Simulation summary

crystal & space group & functional & result \\
\hline
Sc$_{2}$Mg$_{2}$IrIn$_{6}$ & P4/mmm & r²SCAN & interband ε$_{2}$ at 3 eV 14; interband ε$_{2}$ at 5 eV 7.1 \\
Ba$_{4}$Ag$_{3}$Al & Pmm2 & r²SCAN & interband ε$_{2}$ at 0.5 eV 55; interband ε$_{2}$ at 0.75 eV 34; interband ε$_{2}$ at 1 eV 25; interband ε$_{2}$ at 1.25 eV 21; interband ε$_{2}$ at 1.5 eV 16; interband ε$_{2}$ at 2 eV 7.9 \\
La$_{2}$PtSi$_{3}$ & Fmmm & r²SCAN & interband ε$_{2}$ at 0.5 eV 24; interband ε$_{2}$ at 0.75 eV 22; interband ε$_{2}$ at 1 eV 15; interband ε$_{2}$ at 1.25 eV 15; interband ε$_{2}$ at 1.5 eV 16; interband ε$_{2}$ at 2 eV 19 \\
La3Cu2Zn3 & Cmcm & r²SCAN & interband ε$_{2}$ at 0.5 eV 86; interband ε$_{2}$ at 0.75 eV 65; interband ε$_{2}$ at 1 eV 52; interband ε$_{2}$ at 1.25 eV 37; interband ε$_{2}$ at 1.5 eV 26; interband ε$_{2}$ at 2 eV 19 \\